First-principles data

With HSE06 hybrid DFT, we obtain for a ScInN2(110) slab (space group No. 123) (9.2 Å slab) an electron affinity of 3.43 eV.
Calculations on a Li2CaSiO4(100) slab (space group No. 121) (10.1 Å slab) with DFT-LDA (remark: doubtful: the cell may not be fully relaxed) yield an ionization potential of 7.03 eV.
With r2SCAN meta-GGA, we obtain for an In2BSb3(100) slab (space group No. 44) (8.4 Å slab) an ionization potential of 4.64 eV.
With DFT (PBEsol), we obtain for Hf2Ni3Si4 (space group No. 64) a volume of 13.2 Å³ per atom.
Calculations on Ag_Cd (site 2 of 6) in Cd2SSe (space group No. 156) (16.7% Ag substitution) with DFT (PBEsol) yield a calculated gap between filled and empty levels of 0.000 eV.
Experimentally, CrB (Cmcm) has a work function of 3.03 eV (298 K). Calculations on an orthorhombic CrB(001) slab (4.4 Å slab) with DFT (PBE) (remark: doubtful) yield a work function of 4.56 eV.
With DFT (PBEsol), we obtain for WMoGe2Si2 (space group No. 12) a density of states within about 0.2 eV of the Fermi level of 0.158 states/eV per atom.
With r2SCAN+rVV10, we obtain for Ge_P in PAsO4 (space group No. 62) (site fraction 1/8) (remark: doubtful: it includes the strain energy of another functional's geometry) a substitution energy of 4.62 eV.